First-principles data

Compound  Symmetry  System  Method  Remark  Result  experiment
tetragonal WSi2  I4/mmm  -1.5% biaxial strain in the (100) plane  PBEsol  -  density of states within about 0.2 eV of the Fermi energy 0.086 states/eV per atom; energy relative to the unstrained structure 10.93 meV atom⁻¹; average in-plane normal stress (+ tensile, − compressive) -8.685 GPa  -
Sr₂WMoO₆  Fm3̄m  -  LDA  -  magnetic moment per atom 0.05 μB/atom  -
Sr₂RuSnO₆  P4/mmm  at 5 gigapascals  r²SCAN  -  magnetic moment per atom 0.20 μB/atom  -
Y₂In₂AlN₅  R3̄m  +3% isotropic strain within the (0001) plane  PBEsol  -  CBM effective mass 0.16 m₀  -
Sr2TiMoO6  I4/m  -  PBE  -  lattice parameter along the a axis 5.615 angstrom; lattice constant c 7.949 angstrom; crystal density 5.501 g/cc; mean distance to the closest neighbouring atom 2.142 angstrom  -
Li₃Ag₃I₅Br  P3m1  -  PBEsol  -  CBM effective mass 0.43 m₀  -
TiCrCl₆  -  ultrathin sheet  HSE06  -  maximum local spin moment 2.797 μB  -
InCuH2O2  P-4m2  -  BLYP  doubtful  density of states within about 0.2 eV of the Fermi energy 0.127 states/eV per atom  -
TiMo₂ReTe₈  P6̄m2  at 4 gigapascals  rev-vdW-DF2  -  volume change -8.310 %  -
BaCaZr2O6  I-42m  -  rigid-ion Morse (force field)  -  average volume per atom 14.0 Å³/atom  -
Y₂Sc₃InN₆  Cm  -3.6% isotropic strain within the (001) plane  PBE  doubtful: the gap is so narrow that the bands may be inverted  CBM effective mass 0.25 m₀  -
Mg2CdZnO4  P4/mmm  -2% biaxial strain in the (110) plane  HSE06@PBE  -  theoretical electronic band gap 1.69 eV  -
AsTaO₄  Cmmm  at 3 gigapascals  GLLB-SC  -  CBM effective mass 0.46 m₀  -
Nb₂O₅  Cmmm  -  PBE0+D3(BJ)  -  theoretical minimum vertical band gap 4.272 eV  Nb2O5 (orthorhombic, Pbam): band gap = 3.5 eV
Cu₄In₃GaO₈  P3̄m1  +1.5% isotropic strain within the (0001) plane  PBEsol  -  hole effective mass mh* harmonically averaged over directions 2.628 m₀; energy relative to the unstrained structure 3.093 meV atom⁻¹; average in-plane normal stress (+ tensile, − compressive) 2.763 GPa  -
InB₂P₂As  I4̄m2  -  PET-OMat-S (machine-learned potential)  -  ΔEf 0.03 eV/atom  -